Calculated properties

Calculations on LiFeO3 (space group R-3) with BEEF-vdW (remark: doubtful) yield a hole conductivity effective mass (directional harmonic mean) of 3.493 mₑ.
With PBEsol, we obtain for SrMgCu2Si2 (space group P-3m1) (on the lattice of SrMgPt2Si2) a basal-plane resistivity due to electron-phonon scattering at room temperature of 16.94 μΩ cm, a phonon contribution to the c-axis resistivity at room temperature of 28.81 μΩ cm, a λep of 0.364 and an electronic mean free path ℓ at room temperature of 8.437 nm.